First-principles data

Ti₅Si₃Te (C2/c) was studied in DFT-r2SCAN, where its bulk modulus K equals 127 GPa.
Within r²SCAN+U, nickel cobalt oxide (Ni₁₀Co₅O₁₆) (C2) is found to have a bulk modulus K of 193 GPa.
Li₂SiTeO₆ (R3) was studied in r²SCAN+rVV10, where its bulk modulus K equals 108 GPa.
intermetallic Ta₂FeOsAl₂ (Cmcm) was studied in DFT-r2SCAN, where its bulk modulus K equals 212 GPa.
bismuth iridium sulfide (BiIrS₃) (Pnma) was studied in r²SCAN+rVV10, where its bulk modulus K equals 70 GPa.
Within DFT-r2SCAN, aluminum chromium telluride (AlCr₄Te₄) (I4/m) is found to have a bulk modulus K of 42 GPa.
Within r²SCAN+rVV10, barium iridium oxide (Ba₃IrO₆) (P2₁/c) is found to have a bulk modulus K of 105 GPa.
Ba2Sr3Sc4Rh2Si2O10 (I4/mmm) was studied in DFT-PBEsol, where its bulk modulus K equals 110 GPa.
Lu4Ni3Si3I (P-6m2) was studied in DFT-r2SCAN, where its bulk modulus K equals 84 GPa.
Within DFT-r2SCAN, Pt₂GeSi (P2₁/c) is found to have a bulk modulus K of 169 GPa.
Within DFT-r2SCAN, intermetallic Ta₃Ni₄Pt₂ (Immm) is found to have a bulk modulus K of 245 GPa.
tin antimonide (Sn₅Sb₆) (R3̄m) was studied in DFT-PBEsol, where its bulk modulus K equals 50 GPa.